r2SCAN meta-GGA run on LaAg6Zn6 (Immm, no. 71) finished: absorption of a small sphere in water (400 to 700 nm) = 22 μm²/μm³, absorption of a small sphere in water (700 to 1350 nm) = 3.0 μm²/μm³
r2SCAN meta-GGA run on ScCu5Al7 (Imm2, no. 44) finished: plasma frequency = 4.38 eV, rms Fermi velocity = 6.68 ×10⁵ m/s, resistivity times mean free path = 18.3 ×10⁻¹⁶ Ω m², lowest plasma frequency = 3.85 eV, highest plasma frequency = 5.12 eV, resistivity times mean free path along best axis = 13.8 ×10⁻¹⁶ Ω m²
r2SCAN meta-GGA run on BaPd3Ag9 (C2/m, no. 12) finished: formation energy = -0.15 eV per atom
r2SCAN meta-GGA run on Sc2Pt3AuSi4 (P-4m2) finished: mean interband ε2 from 800 to 2500 nm = 22
r2SCAN+rVV10 run on K2Pm2ZrS6 (C2/m, no. 12) finished: formation energy = -2.05 eV per atom
r2SCAN+rVV10 run on C12H10Cl3NO3S (P2_1/m, no. 11) finished: electron mass (along b) = 6.3 m_e, electron mass (at 5° from a) = 8.1 m_e, electron mass (at 5° from the normal to the ab plane) = 34 m_e
r2SCAN meta-GGA run on MnNiSi (P2_1/m, no. 11) finished: mean Bader charge (Mn) = 0.69 e, mean Bader charge (Ni) = -0.57 e, mean Bader charge (Si) = -0.11 e
r2SCAN+U run on CaLa3Co2O8 (Cm) finished: elastic constant (C44) = 74.1 GPa, elastic constant (C55) = 75.4 GPa, elastic constant (C66) = 74.7 GPa, elastic constant (C15) = 3.0 GPa, elastic constant (C25) = -1.2 GPa, elastic constant (C35) = 4.0 GPa